Computed values

r2SCAN+rVV10 run on P21/c-phase HfO₂ with 12.5% of cation sites Al, 6.25% of cation sites Si and 3.12% of O sites vacant to compensate charge, zero external stress, random alloy modelled by one Hf₂₆Al₄Si₂O₆₂ SQS finished: effective coordination number of O = 2.9, mean bond length of O = 2.021 Å
PBE0-D3(BJ)//ωB97X-D3(BJ) run on the gas-phase dissociative ionization e⁻ + GaMe2(SH) → GaMe(SH) + CH3⁺ + 2 e⁻ (remark: not checked against measurements) finished: thermochemical threshold energy at 0 K = 13.08 eV
rev-vdW-DF2 run on cleavage of bromine from surface-bound SiBrI, with SiI and Br both staying adsorbed, on Mo₃Si(110) terminated by silicon (remark: this method missed its lab check) finished: activation barrier from the adsorbed reactant = 0.34 eV
r2SCAN run on amorphous InGaZnO4, O atom (bonded to 2 In and 2 Zn; 3.53 Å from the defect) at an O vacancy (charge 0; the missing O was bonded to 2 In, 1 Ga and 1 Zn; nearest metals Ga at 1.4 Å, In at 2.0 Å, Zn at 2.5 Å, In at 2.7 Å and Zn at 3.2 Å) (remark: such values missed their lab check; a learned potential made the glass) finished: quadrupole coupling C_Q of ¹⁷O = -3.29 MHz, field-gradient asymmetry η = 0.39
r2SCAN-D4//PBE0-D3(BJ) run on the gas-phase reaction Ru(CO)5 → Ru(CO)4 + CO (remark: this method missed its lab check) finished: bond dissociation enthalpy at 298 K = 151.0 kJ/mol
LAK ΔSCF on r2SCAN geometries run on amorphous In-Ga-Zn oxide (In:Ga:Zn = 3:2:1), In atom (neighbours O at 2.06, 2.07, 2.10 and 2.15 Å; H at 1.87 Å; nearest metal In at 3.32 Å; 1.87 Å from the defect) at an O vacancy holding one H (charge -1; as H on metal; the missing O was bonded to 3 In and 1 Ga; nearest metals Ga at 1.6 Å, In at 1.7 Å, In at 2.3 Å, In at 2.5 Å and Ga at 3.7 Å) (remark: not checked against measurements; a learned potential made the glass; it may ionize in a larger cell; metals trap two of the electrons, and in HSE06 such forms are almost never as stable as charge +1; without the cell's charged background, about 0.2 eV higher per unit of positive charge) finished: core-level In 3d binding-energy shift (relative to its element's mean in the defect-free film) = -0.08 eV
r2SCAN+rVV10 run on H-covered Si(110) with one adatom bound to each topmost Si, etch step (*Si)(*SiH)SiF2 + HF(g) + H2O(g) → (*SiH)SiF3 + *SiH + H2O(g) (HF breaking the Si-Si back bond, with H2O as the proton's relay; once the site has reacted with 1 HF), 1.25 nm² surface cell (remark: not checked against measurements) finished: co-adsorption energy of both molecules before reaction (negative if bound) = -0.90 eV, reaction energy (from the separated reactants to the separated products) = -1.98 eV, reaction energy (from the separated reactants to the adsorbed products, before desorption) = -2.03 eV, desorption energy of the gaseous product = 0.04 eV
scalar-relativistic r2SCAN run on an isolated pair of neutral Os and Bi atoms, lowest electronic state found, relative to the separate atoms (remark: not checked against measurements; lacks spin-orbit coupling, which matters here) finished: interaction energy (2 Å apart) = 1.277 eV, interaction energy (2.2 Å apart) = -1.624 eV, interaction energy (2.4 Å apart) = -2.379 eV
r2SCAN+rVV10 run on a free-standing (111) film of 5 cation layers cut from non-polar orthorhombic (Pbcn) HfO2, indexed on a 4.9 × 5.7 × 5.2 Å cell, with 2 H2O taken up on each face per 48 Å² cell (remark: not checked against measurements; sensitive to the arrangement of H) finished: magnitude of the difference between its faces' vacuum levels = 0.00 eV, change in ionisation energy from the bare film (from the bulk band edge, mean of both faces) = -0.11 eV
r2SCAN+rVV10 run on amorphous TiO2 with 4.1 OH per nm², reaction Ru(tmm)(CO)3 → Ru(tmm)(CO)2* + CO (Ru(tmm)(CO)3 = tricarbonyl(trimethylenemethane)ruthenium) at a full inhibitor layer of ethanol (bound by EtOH + OH* → C2H5O* + H2O; 4.1 per nm²), less one molecule per cell,, 1.46 nm² cell (remark: not checked against measurements; an unconfirmed saddle; one patch of a glass that a learned potential made) finished: transition-state energy (relative to the separated reactants) = 1.11 eV, activation barrier (from the adsorbed state) = 1.74 eV, shift of the transition-state energy by the inhibitor (inhibited less uninhibited surface, each at its best site) = 0.13 eV
PBEsol + harmonic transition-state theory on rescaled r2SCAN geometries and vibrations run on OsAl (space group Pm-3m), C migration by the interstitial mechanism, under 1 bar each of CH4 and H2, as if the solution stayed dilute and no compound formed (remark: not checked against measurements) finished: log10 of the permeability in atoms/(m s) (100 °C) = -29.9, log10 of the permeability in atoms/(m s) (400 °C) = -4.2, log10 of the permeability in atoms/(m s) (800 °C) = 8.0
r2SCAN+rVV10 run on CoCl₂(101̄4) + 1 CoCl₂ unit, reaction Co(py)* + pyridine(g) → Co(py)2* (py = pyridine) at the added Co atom (originally bonded to 4 Cl), 1.49 nm² surface cell (remark: not checked against measurements) finished: reaction energy of the ligand's uptake = -0.82 eV
r2SCAN run on amorphous mixed oxide of indium, gallium and zinc in the atomic proportions 2:1:1, Zn atom (bonded to 4 O; 2.44 Å from the defect) at interstitial H (charge -1; as a hydroxyl; nearest metals Zn at 2.4 Å, Zn at 2.5 Å, In at 2.6 Å, In at 2.8 Å and In at 3.0 Å) (remark: not checked against measurements; a learned potential made the glass; metals trap two of the electrons, and in HSE06 such forms are almost never as stable as charge +1; without the cell's charged background, about 0.2 eV higher per unit of positive charge; with the core hole its sign may differ) finished: initial-state Zn 1s binding-energy shift (relative to its element's mean in the defect-free film) = 0.24 eV, initial-state Zn 1s binding-energy shift (relative to the same atom without the defect) = -0.22 eV
DD-r2SCAN + one-dimensional multiphonon theory with HSE06 coupling run on beta-Si3N4 (space group P63/m), Ge on Si's site, net spin 0 μB at charge 0 and 1 μB at charge -1 (remark: one charge is never the lowest (negative U); the carrier changes its orbital on the way; from an extrapolated curve; such values missed their lab check badly, and real capture can be far faster) finished: direct multiphonon capture cross-section at 300 K (electron capture at charge 0) = 1.8e-15 cm²
rev-vdW-DF2 run on atomic I adsorbed on Si-terminated C54-TiSi2(111) precovered with 15.4 Si per nm², 1.36 nm² cell (remark: the surface itself rearranges; the layer rearranges into a lower form than its reference; the layer is metastable) finished: net Bader charge on the adsorbate = -0.47 e, work function change on adsorption = 0.17 eV, highest harmonic wavenumber of the adsorbate = 140 cm-1
r2SCAN on HSE06 geometries run on α-quartz silica, C–Ge defect pair (CSi–GeSi), charge -1, spin 1/2, about C1 symmetry, nucleus: C with 4 O at 1.32 to 1.42 Å, part of the defect, 2.9 Å from the atom with the most spin (remark: this charge is never the stable one; in a test radical the isotropic part was over 25% off the all-electron value) finished: isotropic ¹³C hyperfine coupling a = -7.72 MHz, axial ¹³C hyperfine coupling b (A∥ = a + 2b) = 1.51 MHz